Simulation summary

beta-SnS (Cmcm, no. 63) | mBJ | electron band mass 0.23 m₀; vs experimental value: SnS (orthorhombic, Pnma): electron mass = 0.45 m_e (density-of-states)
Zn2As2O7 (C2/m, no. 12), uniaxial strain ∥ [010]: +2% | PBE | electron band mass 0.27 m₀
InGaZnO4 (R3m), -1.5% biaxial strain in the (0001) plane | r2SCAN | electron band mass 0.21 m₀; vs experimental value: unstrained InGaZnO4 (amorphous): electron mass = 0.34 m_e
AlGaO3 (Cm, no. 8), under 6 GPa | PBEsol | electron band mass 0.32 m₀
SbTaO4 (Cmmm, no. 65) | r2SCAN | electron band mass 0.45 m₀
Hf2Si2SO7 (Cm) | SCAN | electron band mass 1.60 m₀
cubic TaKO3, ε = -4.5% along [111], all other strain components zero | PBE (remark: doubtful: the result may have an error that comes from the set-up or the analysis) | electron band mass 0.39 m₀; vs experimental value: unstrained TaKO3 (perovskite, Pm-3m): electron mass = 0.69 m_e
15R-SiC, uniaxial strain ∥ [0001]: +1% | PBEsol | electron band mass 0.35 m₀; vs experimental value: unstrained SiC (15R, R3m): electron mass = 1 m_e
Mg3Na2Te4 (P-43m, no. 215) | LDA | electron band mass 0.18 m₀
PbZrBa2O6 (P4/mmm, no. 123) | PBE (remark: doubtful: the gap is so narrow that the bands may be inverted) | electron band mass 0.18 m₀
AlBN2 (Amm2, no. 38) | rev-vdW-DF2 | electron band mass 0.44 m₀
TiSnI8 (P2, no. 3) | MS2 (remark: doubtful) | electron band mass 1.24 m₀